Density: calculated and measured

Y2Si4CN6 (P21/c)
- expt.: 4.23 g/cm³ (X-ray density)
- calculated, r2SCAN: 4.23 g/cm³

β-Ca2SiO4 (P21/c)
- expt.: 3.27 g/cm³ (β, 298 K)
- expt.: 3.33 g/cm³ (larnite (β), X-ray density)
- expt.: 3.28 g/cm³ (monoclinic (belite))
- calculated, r2SCAN: 3.33 g/cm³
- calculated, LDA: 3.5 g/cm³
- calculated, r2SCAN+rVV10: 3.37 g/cm³
- calculated, r2SCAN0: 3.37 g/cm³
- calculated, HSE06: 3.31 g/cm³

Gd(NO3)3·6H2O (P-1)
- expt.: 2.33 g/cm³
- calculated, r2SCAN+rVV10: 2.56 g/cm³

BiPO4 (P3221)
- expt.: 5.534 g/cm³ (ximengite, X-ray)
- calculated, r2SCAN+rVV10: 5.6 g/cm³
- calculated, r2SCAN: 5.51 g/cm³

Ce4Si3S12 (R3c)
- expt.: 4.028 g/cm³ (trigonal, X-ray density)
- calculated, r2SCAN: 3.97 g/cm³

YbSBr (Pmmn)
- expt.: 5.6 g/cm³ (FeOCl type, X-ray density)
- calculated, r2SCAN+rVV10: 5.65 g/cm³

NaCl-type KI
- expt.: 3.127 g/cm³ (single crystal)
- expt.: 3.1 g/cm³ (initial density of shock specimen)
- expt.: 3.12 g/cm³ (cubic, 298 K)
- calculated, r2SCAN+U: 3.09 g/cm³
- calculated, PBEsol: 3.195 g/cm³
- calculated, r2SCAN+rVV10: 3.21 g/cm³
- calculated, r2SCAN: 3.09 g/cm³
- calculated, PBE: 2.978 g/cm³

A15 Nb3Os (Pm-3n)
- expt.: 11.59 g/cm³
- calculated, PBE: 11.35 g/cm³
- calculated, r2SCAN: 11.42 g/cm³
- calculated, PBEsol: 11.67 g/cm³

MoO3 (Pnma)
- expt.: 4.7 g/cm³ (298 K)
- expt.: 4.71 g/cm³ (molybdite, 299 K, X-ray density)
- expt.: 4.709 g/cm³ (molybdite, X-ray density)
- calculated, r2SCAN: 4.33 g/cm³
- calculated, HSE06: 4.09 g/cm³

TaP (I41md)
- expt.: 11.143 g/cm³ (X-ray)
- expt.: 11.15 g/cm³ (tetragonal, theoretical density)
- expt.: 10.9 g/cm³ (NbAs type)
- expt.: 11.1 g/cm³ (given as specific gravity)
- calculated, PBE: 11.08 g/cm³
- calculated, PBEsol: 11.38 g/cm³
- calculated, r2SCAN: 11.18 g/cm³
- calculated, r2SCAN+rVV10: 11.26 g/cm³
- calculated, LDA: 11.52 g/cm³

SrYb2O4 (Pnma)
- expt.: 8.42 g/cm³ (CaFe2O4 type, X-ray density, X-ray diffraction)
- calculated, r2SCAN: 8.42 g/cm³

rutile FeF2
- expt.: 4.28 g/cm³ (rutile)
- calculated, PBEsol: 4.342 g/cm³
- calculated, PBE: 4.16 g/cm³
- calculated, HSE06: 4.22 g/cm³
- calculated, r2SCAN: 4.33 g/cm³
- calculated, PBE+U: 4.03 g/cm³
- calculated, r2SCAN+U+rVV10: 4.29 g/cm³
- calculated, r2SCAN+U: 4.24 g/cm³